| crystal | symmetry | case | theory | remark | surface energy [J/m²] |
|---|---|---|---|---|---|
| tetragonal AlZnFe2 | I-4m2, no. 119 | (100) surface plane, thickness t = 3.6 Å | vdW-DF2 | doubtful: it includes the strain energy of another functional's geometry | 1.47 |